PBE0-D3(BJ)//ωB97X-D3(BJ) gives electron-impact dissociative attachment of C2H5Cl gas forming C2H5 and Cl⁻ (parent molecule: chloroethane) (remark: not checked against measurements) a thermochemical threshold energy at 0 K of 0.02 eV.
ωB97M-V//ωB97X-D3(BJ) predicts that the gas-phase dissociative electron attachment e⁻ + Ti(NMe2)(OH)2 → Ti(OH)2 + NMe2⁻ (remark: not checked against measurements) has a thermochemical threshold energy at 0 K of 3.00 eV.
ωB97M-V//ωB97X-D3(BJ) gives the gas-phase dissociative electron attachment e⁻ + SbO(OH)2 → SbO(OH) + OH⁻ (remark: not checked against measurements) a thermochemical threshold energy at 0 K of 0.22 eV.
B2GP-PLYP-D3(BJ)//ωB97X-D3(BJ) gives the fragmentation of an isolated GeH2(NH2) molecule into GeH2⁻ and NH2 upon electron attachment (remark: not checked against measurements) a thermochemical threshold energy at 0 K of 1.55 eV.
PBE0-D3(BJ)//ωB97X-D3(BJ) gives the ionizing collision of an electron with a free NCl2Br molecule producing NCl2 + Br⁺ + 2e (remark: not checked against measurements) a thermochemical threshold energy at 0 K of 12.68 eV.
r2SCAN-D4//ωB97X-D3(BJ) predicts that the gas-phase dissociative electron attachment e⁻ + SiMe3(O2CH) → SiMe3⁻ + O2CH (remark: not checked against measurements) has a thermochemical threshold energy at 0 K of 4.26 eV.
CCSD(T)//ωB97X-D3(BJ) gives the gas-phase electron–MoOCl4 collision process yielding the MoOCl3⁺ fragment ion, a neutral Cl atom and 2 free electrons (remark: not checked against measurements; some of this molecule's thresholds have a large triples correction) a thermochemical threshold energy at 0 K of 10.64 eV.
PBE0-D3(BJ)//ωB97X-D3(BJ) gives the gas-phase dissociative electron attachment e⁻ + ZnCl(NEtMe) → Zn(NEtMe)⁻ + Cl (remark: not checked against measurements) a thermochemical threshold energy at 0 K of 3.27 eV.
r2SCAN-D4//ωB97X-D3(BJ) gives the formation of the Au(PF3)⁺/Cl⁻ ion pair in electron collisions with free AuCl(PF3) molecules (remark: not checked against measurements) a thermochemical threshold energy at 0 K of 8.36 eV.
ωB97M-V//ωB97X-D3(BJ) predicts that electron-impact dissociative attachment of CF2BrCF2Br gas forming CF2BrCF2 and Br⁻ (parent molecule: 1,2-dibromotetrafluoroethane) (remark: not checked against measurements) has a thermochemical threshold energy at 0 K of -0.41 eV.
PBE0-D3(BJ)//ωB97X-D3(BJ) predicts that the gas-phase DEA channel AlCl2(NiPr2) + e⁻ → AlCl2 + NiPr2⁻ (remark: not checked against measurements) has a thermochemical threshold energy at 0 K of 3.09 eV.
ωB97M-V//ωB97X-D3(BJ) predicts that Ta(SH)(g) + e⁻ → Ta(g) + SH⁻(g) (remark: not checked against measurements; a ground state's spin is unsure; an atom's spin-orbit lowering may be too small) has a thermochemical threshold energy at 0 K of 0.92 eV.
B2GP-PLYP-D3(BJ)//ωB97X-D3(BJ) predicts that the gas-phase ion-pair formation e⁻ + Mo(NtBu)(NMe2)2 → Mo(NMe2)2⁻ + NtBu⁺ (rearranged) + e⁻ (remark: not checked against measurements; the double hybrid and the other functionals disagree; a ground state's spin is unsure; spin-contaminated) has a thermochemical threshold energy at 0 K of 10.79 eV.
ωB97M-V//ωB97X-D3(BJ) predicts that electron-impact dissociative attachment of CF3SH gas forming CF3S and H⁻ (parent molecule: trifluoromethanethiol) (remark: not checked against measurements) has a thermochemical threshold energy at 0 K of 3.10 eV.
B2GP-PLYP-D3(BJ)//ωB97X-D3(BJ) predicts that the gas-phase dissociative ionization e⁻ + MoO2Cl2(py) → MoOCl2(py) + O⁺ + 2 e⁻ (py: pyridine) (remark: not checked against measurements; a ground state's spin is unsure) has a thermochemical threshold energy at 0 K of 19.55 eV.
ωB97M-V//ωB97X-D3(BJ) predicts that the gas-phase dissociative electron attachment e⁻ + GaMe2(NiPr2) → GaMe2⁻ + NiPr2 (remark: not checked against measurements) has a thermochemical threshold energy at 0 K of 2.37 eV.
PBE0-D3(BJ)//ωB97X-D3(BJ) gives the gas-phase dissociative ionization e⁻ + CHF2OCH3 → CH3OCHF + F⁺ + 2 e⁻ (parent molecule: difluoromethyl methyl ether) a thermochemical threshold energy at 0 K of 22.59 eV.
CCSD(T)//ωB97X-D3(BJ) gives the dissociative attachment of a free electron to PHCl (gas phase, products PH⁻ and Cl) (remark: not checked against measurements) a thermochemical threshold energy at 0 K of 2.26 eV.
PBE0-D3(BJ)//ωB97X-D3(BJ) predicts that the gas-phase dissociative electron attachment e⁻ + ZnMe(hmds) → Zn(hmds)⁻ + CH3 (hmds: bis(trimethylsilyl)amido) (remark: not checked against measurements) has a thermochemical threshold energy at 0 K of 1.48 eV.
PBE0-D3(BJ)//ωB97X-D3(BJ) predicts that the gas-phase dissociative ionization e⁻ + Mo(MeCp)(CO)(NO) → Mo(MeCp)(NO) + CO⁺ + 2 e⁻ (remark: not checked against measurements; the double hybrid and the other functionals disagree; a ground state's spin is unsure) has a thermochemical threshold energy at 0 K of 16.17 eV.
B2GP-PLYP-D3(BJ)//ωB97X-D3(BJ) predicts that the gas-phase ion-pair formation e⁻ + CoCp(C2H4)2 → Co(C2H4)2⁺ + Cp⁻ + e⁻ (remark: not checked against measurements) has a thermochemical threshold energy at 0 K of 7.99 eV.
B2GP-PLYP-D3(BJ)//ωB97X-D3(BJ) gives electron-impact ion-pair formation from gas-phase CoF(CO)3 producing CoF(CO)2⁻ and CO⁺ (remark: not checked against measurements; a ground state's spin is unsure; spin-contaminated) a thermochemical threshold energy at 0 K of 13.43 eV.
PBE0-D3(BJ)//ωB97X-D3(BJ) gives the gas-phase dissociative ionization e⁻ + Cu(acac)(N2) → Cu(acac) + N2⁺ + 2 e⁻ (acac: acetylacetonato) (remark: not checked against measurements) a thermochemical threshold energy at 0 K of 16.56 eV.
B2GP-PLYP-D3(BJ)//ωB97X-D3(BJ) predicts that the gas-phase dissociative ionization e⁻ + AlH2(SiMe3) → AlH2⁺ + SiMe3 + 2 e⁻ (remark: not checked against measurements) has a thermochemical threshold energy at 0 K of 9.94 eV.
PBE0-D3(BJ)//ωB97X-D3(BJ) gives the gas-phase electron–NHCl2 collision process yielding the NHCl⁺ fragment ion, a neutral Cl atom and 2 free electrons (remark: not checked against measurements; a ground state's spin is unsure) a thermochemical threshold energy at 0 K of 12.35 eV.
r2SCAN-D4//ωB97X-D3(BJ) predicts that the gas-phase dissociative electron attachment e⁻ + SiCl(OMe)2 → Si(OMe)2 + Cl⁻ (remark: not checked against measurements) has a thermochemical threshold energy at 0 K of -0.53 eV.
ωB97M-V//ωB97X-D3(BJ) gives the dissociative attachment of a free electron to LaOF (gas phase, products LaF⁻ and O) (remark: not checked against measurements) a thermochemical threshold energy at 0 K of 6.62 eV.
ωB97M-V//ωB97X-D3(BJ) gives the gas-phase dissociative ionization e⁻ + RhCp(CO)(PMe3) → Rh(CO)(PMe3)⁺ + Cp + 2 e⁻ (remark: not checked against measurements) a thermochemical threshold energy at 0 K of 9.77 eV.
B2GP-PLYP-D3(BJ)//ωB97X-D3(BJ) gives the gas-phase dissociative ionization e⁻ + GaMe2(NEtMe) → GaMe2⁺ + NEtMe + 2 e⁻ (remark: not checked against measurements) a thermochemical threshold energy at 0 K of 9.33 eV.
B2GP-PLYP-D3(BJ)//ωB97X-D3(BJ) predicts that As⁻ formation from gaseous As(NH2) by electron attachment with loss of neutral NH2 (remark: not checked against measurements; a ground state's spin is unsure) has a thermochemical threshold energy at 0 K of 1.87 eV.
PBE0-D3(BJ)//ωB97X-D3(BJ) gives the ionizing collision of an electron with a free GeHBr3 molecule producing GeHBr2 + Br⁺ + 2e (remark: not checked against measurements) a thermochemical threshold energy at 0 K of 15.00 eV.
r2SCAN-D4//ωB97X-D3(BJ) gives the dissociative attachment of a free electron to CoF(NH2) (gas phase, products Co(NH2)⁻ and F) (remark: not checked against measurements; an electronic state is unsure) a thermochemical threshold energy at 0 K of 4.52 eV.